Calculated properties

1. RhPt$_2$Ag [R-3m, No. 166]: r2SCAN meta-GGA absorption cross section per particle volume (C$_{abs}$/V) for a small sphere immersed in water, 400 to 700 nm 14 μm²/μm³, absorption cross section per particle volume (C$_{abs}$/V) for a small sphere immersed in water, 700 to 1350 nm 2.3 μm²/μm³
2. NiAs-type titanium monoselenide: r2SCAN meta-GGA absorption cross section per particle volume (C$_{abs}$/V) for a small sphere immersed in water, 400 to 700 nm 24 μm²/μm³, absorption cross section per particle volume (C$_{abs}$/V) for a small sphere immersed in water, 700 to 1350 nm 7.2 μm²/μm³
3. Ca$_3$AgAu$_2$ [P4/mmm, No. 123]: r2SCAN meta-GGA absorption cross section per particle volume (C$_{abs}$/V) for a small sphere immersed in water, 400 to 700 nm 42 μm²/μm³, absorption cross section per particle volume (C$_{abs}$/V) for a small sphere immersed in water, 700 to 1350 nm 6.8 μm²/μm³
4. Hg$_4$Te$_3$S [P-4m2, No. 115]: r²SCAN+rVV10 absorption cross section per particle volume (C$_{abs}$/V) for a small sphere immersed in water, 400 to 700 nm 12 μm²/μm³, absorption cross section per particle volume (C$_{abs}$/V) for a small sphere immersed in water, 700 to 1350 nm 2.7 μm²/μm³
5. Cu5Ge2 [Cmcm]: r2SCAN meta-GGA absorption cross section per particle volume (C$_{abs}$/V) for a small sphere immersed in water, 400 to 700 nm 21 μm²/μm³, absorption cross section per particle volume (C$_{abs}$/V) for a small sphere immersed in water, 700 to 1350 nm 1.6 μm²/μm³
6. Nb$_{10}$C$_7$ [C2/m, No. 12]: r2SCAN meta-GGA absorption cross section per particle volume (C$_{abs}$/V) for a small sphere immersed in water, 400 to 700 nm 12 μm²/μm³, absorption cross section per particle volume (C$_{abs}$/V) for a small sphere immersed in water, 700 to 1350 nm 4.6 μm²/μm³
7. Ta$_4$NbB$_6$ [Cmmm, No. 65]: r2SCAN meta-GGA absorption cross section per particle volume (C$_{abs}$/V) for a small sphere immersed in water, 400 to 700 nm 15 μm²/μm³, absorption cross section per particle volume (C$_{abs}$/V) for a small sphere immersed in water, 700 to 1350 nm 5.1 μm²/μm³
8. ScRu$_2$Al [Imm2, No. 44]: r2SCAN meta-GGA absorption cross section per particle volume (C$_{abs}$/V) for a small sphere immersed in water, 400 to 700 nm 11 μm²/μm³, absorption cross section per particle volume (C$_{abs}$/V) for a small sphere immersed in water, 700 to 1350 nm 3.5 μm²/μm³
9. MgAu$_2$Ge [P2$_1$/m, No. 11]: r2SCAN meta-GGA absorption cross section per particle volume (C$_{abs}$/V) for a small sphere immersed in water, 400 to 700 nm 12 μm²/μm³, absorption cross section per particle volume (C$_{abs}$/V) for a small sphere immersed in water, 700 to 1350 nm 4.0 μm²/μm³
10. IrZn$_3$ [I4/mmm, No. 139]: r2SCAN meta-GGA absorption cross section per particle volume (C$_{abs}$/V) for a small sphere immersed in water, 400 to 700 nm 20 μm²/μm³, absorption cross section per particle volume (C$_{abs}$/V) for a small sphere immersed in water, 700 to 1350 nm 5.5 μm²/μm³
11. ZrTa2Ru2 [Cmcm]: r2SCAN meta-GGA absorption cross section per particle volume (C$_{abs}$/V) for a small sphere immersed in water, 400 to 700 nm 9.0 μm²/μm³, absorption cross section per particle volume (C$_{abs}$/V) for a small sphere immersed in water, 700 to 1350 nm 4.5 μm²/μm³
12. ScNiB$_4$ [Pbam, No. 55]: r2SCAN meta-GGA absorption cross section per particle volume (C$_{abs}$/V) for a small sphere immersed in water, 400 to 700 nm 15 μm²/μm³, absorption cross section per particle volume (C$_{abs}$/V) for a small sphere immersed in water, 700 to 1350 nm 8.0 μm²/μm³
13. Cu$_2$AlGeTe$_4$ [I-42m, No. 121]: r²SCAN+rVV10 absorption cross section per particle volume (C$_{abs}$/V) for a small sphere immersed in water, 400 to 700 nm 7.4 μm²/μm³, absorption cross section per particle volume (C$_{abs}$/V) for a small sphere immersed in water, 700 to 1350 nm 4.1 μm²/μm³
14. Sr$_3$Zn$_2$Ga$_2$ [C2/m, No. 12]: r2SCAN meta-GGA absorption cross section per particle volume (C$_{abs}$/V) for a small sphere immersed in water, 400 to 700 nm 29 μm²/μm³, absorption cross section per particle volume (C$_{abs}$/V) for a small sphere immersed in water, 700 to 1350 nm 7.4 μm²/μm³
15. SrScMg$_4$ [F-43m, No. 216]: r2SCAN meta-GGA absorption cross section per particle volume (C$_{abs}$/V) for a small sphere immersed in water, 400 to 700 nm 18 μm²/μm³, absorption cross section per particle volume (C$_{abs}$/V) for a small sphere immersed in water, 700 to 1350 nm 7.6 μm²/μm³
16. BaRhSn [P2$_1$3, No. 198]: r2SCAN meta-GGA absorption cross section per particle volume (C$_{abs}$/V) for a small sphere immersed in water, 400 to 700 nm 24 μm²/μm³, absorption cross section per particle volume (C$_{abs}$/V) for a small sphere immersed in water, 700 to 1350 nm 6.1 μm²/μm³